Crystal; Space group; Case; Method; Remark; Result
TiNb₂Ru₃ intermetallic; P3̄m1; (112̄0) surface plane, 4.4 Å film; AM05; -; electronic density of states near the Fermi level (within about 0.2 eV) 0.830 states/eV per atom
titanium niobium nitride (Ti₂Nb₃N₅); I4/mmm; (110) surface plane, 8.6 Å film; DFT-PBEsol; -; electronic density of states near the Fermi level (within about 0.2 eV) 0.452 states/eV per atom
FeB4; Pnnm; (010) surface, 10.5 Å film; DFT-PBEsol; -; electronic density of states near the Fermi level (within about 0.2 eV) 0.308 states/eV per atom
CaAuInGa intermetallic; C2/m; (110) surface plane, 8.2 Å film; DFT-r2SCAN; doubtful; electronic density of states near the Fermi level (within about 0.2 eV) 0.417 states/eV per atom
lanthanum platinum telluride (La₃PtTe₂); I4/mmm; -; rev-vdW-DF2; -; electronic density of states near the Fermi level (within about 0.2 eV) 0.896 states/eV per atom
MnFe₃Ni intermetallic; R3m; (112̄0) surface plane, 4.8 Å film; DFT-HSE06; -; "electronic density of states near the Fermi level (within about 0.2 eV) 0.236 states/eV per atom; spin polarization near E_F -3.74 %; largest atomic spin magnetic moment 3.995 μ_B"
Ti₂MoPd intermetallic; Fm3̄m; (110) surface plane, 4.4 Å film; r2SCAN+SOC; -; electronic density of states near the Fermi level (within about 0.2 eV) 0.731 states/eV per atom
SrPd₅Bi₂ intermetallic; Immm; (001) surface plane, 17.2 Å film; DFT-r2SCAN; -; electronic density of states near the Fermi level (within about 0.2 eV) 0.587 states/eV per atom
Nb₅Ru₆Pd intermetallic; Immm; (010) surface plane, 10.1 Å film; DFT-r2SCAN; -; electronic density of states near the Fermi level (within about 0.2 eV) 0.651 states/eV per atom
VNiGa intermetallic; I4mm; (110) surface plane, 7.5 Å film; DFT (LDA); -; electronic density of states near the Fermi level (within about 0.2 eV) 0.972 states/eV per atom
MgYPdAg intermetallic; F4̄3m; (110) surface plane, 21.6 Å film; DFT-HSE06; -; electronic density of states near the Fermi level (within about 0.2 eV) 0.570 states/eV per atom
NbCrN; P4/nmm; (110) surface, 8.5 Å film; mBEEF; -; electronic density of states near the Fermi level (within about 0.2 eV) 0.406 states/eV per atom
HfZr₂Zn₃ intermetallic; P4/mmm; -; DFT-PBEsol; -; "electronic density of states near the Fermi level (within about 0.2 eV) 0.243 states/eV per atom; VRH shear modulus G 52.30 GPa; Young's modulus (Voigt–Reuss–Hill average) 137.2 GPa; elastic constant C11 157.3 GPa; elastic constant C12 103.0 GPa; elastic constant C13 104.2 GPa"
PtRu₃GeSi₃; -; (110) film, about 11 Å thick, with Ga for the outermost Si; DFT-PBEsol; -; electronic density of states near the Fermi level (within about 0.2 eV) 0.368 states/eV per atom
CoCuInBi intermetallic; Pmc2₁; (110) surface plane, 9.7 Å film; DFT-r2SCAN; doubtful; electronic density of states near the Fermi level (within about 0.2 eV) 0.684 states/eV per atom
PdIn₄ intermetallic; P4/nbm; (101) surface plane, 4.3 Å film; DFT-r2SCAN; -; electronic density of states near the Fermi level (within about 0.2 eV) 0.387 states/eV per atom
PtAg₂ intermetallic; P3̄m1; (101̄1) surface plane, 4.6 Å film; DFT-HSE06; -; electronic density of states near the Fermi level (within about 0.2 eV) 0.351 states/eV per atom
SrCa₂MgAu₄ intermetallic; R3̄m; -; DFT-PBEsol; -; "electronic density of states near the Fermi level (within about 0.2 eV) 0.598 states/eV per atom; VRH shear modulus G 10.72 GPa; Young's modulus (Voigt–Reuss–Hill average) 29.65 GPa; elastic constant C11 77.09 GPa; elastic constant C12 50.33 GPa; elastic constant C13 31.92 GPa"
lanthanum manganese tin germanide (LaMn₆Sn₄Ge₂); P6/mmm; (101̄1) surface plane, 12.2 Å film; DFT-PBEsol; -; "electronic density of states near the Fermi level (within about 0.2 eV) 0.630 states/eV per atom; spin polarization near E_F -11.99 %; largest atomic spin magnetic moment 3.129 μ_B"
BaPdSn intermetallic; P2₁3; (001) surface plane, 10.6 Å film; r2SCAN+SOC; -; electronic density of states near the Fermi level (within about 0.2 eV) 0.581 states/eV per atom
MgPd₂Ga intermetallic; Fm3̄m; (110) surface plane, 6.5 Å film; r2SCAN-L; -; electronic density of states near the Fermi level (within about 0.2 eV) 0.410 states/eV per atom
ScZrTiAl; P4/nmm; -; r2SCAN+SOC; -; electronic density of states near the Fermi level (within about 0.2 eV) 0.863 states/eV per atom
Y₃NbRu₄ intermetallic; P4/mmm; (110) surface plane, 11.6 Å film; DFT-PBEsol; -; electronic density of states near the Fermi level (within about 0.2 eV) 0.777 states/eV per atom
Nb5Pt4Cu; P4/mmm; -; DFT-r2SCAN; doubtful; electronic density of states near the Fermi level (within about 0.2 eV) 0.670 states/eV per atom
Pd₇In₃ intermetallic; C2/m; -; DFT-r2SCAN; -; electronic density of states near the Fermi level (within about 0.2 eV) 0.276 states/eV per atom
LaPtPdAl₂ intermetallic; P4/nmm; (100) surface plane, 6.5 Å film; optB88-vdW; -; electronic density of states near the Fermi level (within about 0.2 eV) 0.656 states/eV per atom
barium silver germanide (BaAg₂Ge₂); -; (100) film, about 9 Å thick, with Cd for the outermost Ag; DFT-r2SCAN; doubtful; electronic density of states near the Fermi level (within about 0.2 eV) 0.454 states/eV per atom
NbW₄Mo₅ intermetallic; P4/mmm; -; HSEsol; -; electronic density of states near the Fermi level (within about 0.2 eV) 0.475 states/eV per atom
lanthanum iridium rhodium arsenide (LaIrRhAs₂); P4/nmm; -; DFT-HSE06; -; electronic density of states near the Fermi level (within about 0.2 eV) 0.445 states/eV per atom
CuRbFCl₂; I4/mcm; -; r2SCAN+D4; -; electronic density of states near the Fermi level (within about 0.2 eV) 0.211 states/eV per atom
barium zinc germanide (Ba₃Zn₄Ge₂); C2/m; (110) surface plane, 16.5 Å film; DFT-PBEsol; -; electronic density of states near the Fermi level (within about 0.2 eV) 0.663 states/eV per atom
Ga₃Bi intermetallic; P6₃/mmc; (0001) surface plane, 11.5 Å film; DFT-r2SCAN; doubtful; electronic density of states near the Fermi level (within about 0.2 eV) 0.496 states/eV per atom